{"compound": "wurtzite GaN", "space_group": "P63mc", "system": "Ca on Ga's site, charge 0, spin 1/2, about Cs symmetry, nucleus: Ga with 4 N at 1.93 to 1.96 Å, 1.96 Å from the atom with the most spin, mean of 2 alike", "method": "DFT-HSE06", "remark": "the isotropic part lacks core polarization", "A_iso(⁶⁹Ga) [MHz]": -97.0, "Ga-69 dipolar hyperfine constant A_dip (A∥ = A_iso + 2A_dip) [MHz]": 1.34}